bare Ru(0001), C atom (bonded to 3 H and Si; one of 2 alike) of intact adsorbed SiMe2(NMe2)2, coverage 0.99 per nm² by RPBE ΔSCF on r²SCAN+rVV10 geometries (remark: its lab check passed, but had no case like this; the hole is probably overscreened in this small cell) -> C 1s XPS peak position on a Fermi-referenced binding-energy scale calibrated with one measured line 284.48 eV
otherwise H-covered Si(001)-2×1, reaction Si3H8(g) → Si2H5* + SiH3* (dissociative adsorption) at neighbouring atoms of two dimers in one row (bare Ge and bare Ge), 2.36 nm² cell by HSE06-D3(BJ)//r²SCAN+rVV10 (remark: r2SCAN+rVV10 missed its lab check on barriers) -> activation energy from the adsorbed state 0.31 eV, E_TS − E(separated reactants) -0.48 eV, barrier for the reverse reaction 2.20 eV, overall reaction barrier, maximum energy rise from any state to a subsequent state 0.31 eV
amorphous Si3N4 with 4.3 NH2 and 4.3 NH per nm², reaction N-H* + HfCp2Cl2 → N-Hf(C5H5)2Cl* + HCl (HfCp2Cl2 = dichlorobis(cyclopentadienyl)hafnium), 1.16 nm² cell, gas at 10 Pa by transition-state theory on r²SCAN+rVV10 (remark: this method missed its lab check on sticking probabilities; its edge-sharing tetrahedra may be unusually reactive; one patch of a glass that a learned potential made; the slab has a lower form) -> log10 of the reaction probability per impingement at T = 250 °C -7.2
amorphous In-Ga oxide (In:Ga = 1:2), O atom (bonded to 3 Ga; 3.76 Å from the defect) at interstitial H (charge -1; as a hydroxyl; nearest metals Ga at 2.4 Å, In at 2.5 Å, In at 2.8 Å, Ga at 2.9 Å and Ga at 3.0 Å) by r²SCAN (remark: not checked against measurements; a learned potential made the glass; it may ionize in a larger cell; metals trap two of the electrons, and in HSE06 such forms are almost never as stable as charge +1; without the cell's charged background, about 0.2 eV higher per unit of positive charge; with the core hole its sign may differ) -> initial-state chemical shift of the O 1s binding energy from its mean in the defect-free film -0.08 eV, O 1s binding energy shift in the initial-state approximation, relative to the same atom without the defect 0.09 eV
2H-phase MoS2 (P63/mmc) with 12.5% substitution of Ta for Mo (dopant density 2.3×10²¹ cm⁻³), layered bulk, neutral dopants in a periodic supercell, undoped r2SCAN+rVV10 lattice parameters, without SOC by LAK on r²SCAN+rVV10 geometries (remark: not checked against measurements) -> host-core-aligned shift of the valence band maximum (VBM) with doping 0.244 eV, Bloch spectral weight of the VB edge 90 %, Ta contribution to the valence band maximum 8.3 %, ΔE_CBM (doped minus undoped, host cores aligned) 0.101 eV, Bloch spectral weight of the CB edge 89 %, Ta contribution to the conduction band minimum 1.2 %
gas-phase reaction [PbCl2]2 → 2 PbCl2 by a collision-limit estimate on CCSD(T)//PBE0-D3(BJ) (remark: not checked against measurements) -> maximum possible log10 k∞ at 200 °C, k∞ in s⁻¹ 4.2, maximum possible log10 k∞ at 300 °C, k∞ in s⁻¹ 6.7, maximum possible log10 k∞ at 400 °C, k∞ in s⁻¹ 8.5
(110) surface of molybdenum with a 2×1 superstructure of oxygen in threefold hollows at half-monolayer coverage, C atom (in C8H8O2Ru; bonded to H, 2 C and Ru; one of 2 alike) of reacted tricarbonyl(1,3-cyclohexadiene)ruthenium (split into C8H8O2Ru (on Mo and O) and CO (on Mo)), areal coverage of 0.89 per square nanometer by r²SCAN ΔSCF on r²SCAN+rVV10 geometries (remark: not checked against measurements; other products may be lower) -> core-level C 1s binding-energy shift (relative to C bonded to H, 2 C and Ru in gaseous Ru(chd)(CO)3, 1.41, 1.43 and 2.19 Å from its heavy neighbours, after adding the adsorbate-free surface's work function) -2.12 eV, initial-state part of the C 1s shift (relative to C bonded to H, 2 C and Ru in gaseous Ru(chd)(CO)3, 1.41, 1.43 and 2.19 Å from its heavy neighbours, after adding the adsorbate-free surface's work function) 0.18 eV, final-state (screening) part of the C 1s shift (relative to C bonded to H, 2 C and Ru in gaseous Ru(chd)(CO)3, 1.41, 1.43 and 2.19 Å from its heavy neighbours, after adding the adsorbate-free surface's work function) -2.30 eV
GaN (wurtzite), Hf content 6.25% of cation sites, compensating cation vacancies 2.08% of cation sites, relaxed lattice parameters and positions (zero stress), one Ga44Hf3N48 SQS, no configurational averaging by r²SCAN (remark: the same calculation in r2SCAN+rVV10 missed its lab check) -> ε_∞,⊥ 5.49, out-of-plane optical dielectric constant (parallel to c) 5.65
indium zinc oxide (amorphous, 5 In per 1 Zn), In atom (neighbours O at 2.08, 2.16, 2.18, 2.19 and 2.33 Å; nearest metal Zn at 3.12 Å; 2.14 Å from the defect) at an O vacancy (charge +1; the missing O was bonded to 3 In; nearest metals In at 1.9 Å, In at 2.0 Å, In at 2.1 Å, In at 3.5 Å and In at 3.8 Å) by r²SCAN (remark: a learned potential made the glass; it may ionize in a larger cell; this form is never the stable one in HSE06) -> site-projected s spin magnetisation (PAW sphere) 0.018 electrons, spin-up minus spin-down p occupancy of the atom's PAW sphere 0.011 electrons, local d spin magnetization in the PAW sphere 0.005 electrons
monoclinic hafnium(IV) oxide, N(O) defect, oxygen site having 4 hafnium neighbours, mean distance 2.20 Å, excess of spin-up over spin-down worth 1 μB at charge 0 and 0 μB at charge -1, charge 0 relaxed to a metastable form by r²SCAN (remark: one charge is never the lowest (negative U); such energies were too low in their lab check) -> E_em for electron capture at q = 0 (vertical, if radiative) 2.64 eV
amorphous SiO2 with 4.1 OH per 100 Å² of surface, reaction O-H* + Ru(EtCp)2 → O-Ru(EtCp)* + EtCpH (Ru(EtCp)2 = bis(ethylcyclopentadienyl)ruthenium) at a full inhibitor layer of CF3COOH (bound by CF3COOH + OH* → C2O2F3* + H2O; 3.4 per nm²), less one molecule per cell,, at a gas pressure of 10 Pa, in a 1.45 nm² simulation cell by transition-state theory on HSE06-D3(BJ)//r²SCAN+rVV10 (remark: not checked against measurements; one patch of a glass that a learned potential made; the separated products may be too high; the slab has a lower form; with estimated vibrations) -> activation energy from the local Arrhenius slope for gaseous product desorption at 250 °C 0.51 eV, base-10 logarithm of the product desorption rate constant in s⁻¹ at 250 °C 12.9
wurtzite-type ZnO, (0001) film, -3% biaxial strain, single-domain by LDA (remark: not checked against measurements) -> e33 1.02 C/m2, e31 -0.89 C/m2, e15 -0.66 C/m2, clamped-film piezoelectric coefficient e31,f -1.36 C/m2